DFT results

An ordered monolayer of the phosphonic acid C6H6F9O3P (R-PO(OH)2 → RPO3H* + ½ H2, R = 1H,1H,2H,2H-perfluorohexyl) on bare Cu(111) (2.6 molecules per nm², 1 per cell) was studied in optB88-vdW on rev-vdW-DF2 geometries (remark: not checked against measurements; noisy by about 0.05 eV), where its work function of the bare surface equals 5.09 eV.
An ordered monolayer of the thiol C12H10S (R-SH → RS* + ½ H2, R = biphenyl-4-yl) on bare (111)-oriented silver surface (molecular coverage 3.97 nm⁻², 2 per periodic cell) was studied in optB88-vdW on rev-vdW-DF2 geometries (remark: not checked against measurements; noisy by about 0.05 eV), where its work function of the bare surface equals 4.81 eV.
An ordered monolayer of the phosphonic acid C12H27O3P (R-PO(OH)2 → RPO3H* + ½ H2, R = dodecyl) on bare (110)-oriented molybdenum surface (molecular coverage 4.09 nm⁻², 2 per periodic cell) was studied in optB88-vdW on rev-vdW-DF2 geometries (remark: not checked against measurements; noisy by about 0.05 eV), where its work function of the bare surface equals 4.86 eV.
An ordered monolayer of the thiol C11H25NS (R-SH → RS* + ½ H2, R = 11-aminoundecyl) on bare Au(111) (4.58 molecules per nm², 1 per cell) was studied in BEEF-vdW on rev-vdW-DF2 geometries (remark: not checked against measurements; without the herringbone reconstruction), where its work function of the bare surface equals 5.34 eV.
An ordered monolayer of the sulfonic acid C4H10O3S (R-SO3H → RSO3* + ½ H2, R = butyl) on bare (110)-oriented tungsten surface (molecular coverage 3.54 nm⁻², 1 per periodic cell) was studied in optB88-vdW on rev-vdW-DF2 geometries (remark: not checked against measurements; noisy by about 0.05 eV), where its work function of the bare surface equals 5.06 eV.
An ordered monolayer of the phosphonic acid C6H7O3P (R-PO(OH)2 → RPO3H* + ½ H2, R = phenyl) on bare (0001)-oriented ruthenium surface (molecular coverage 3.97 nm⁻², 2 per periodic cell) was studied in optB88-vdW on rev-vdW-DF2 geometries (remark: not checked against measurements; noisy by about 0.05 eV), where its work function of the bare surface equals 5.32 eV.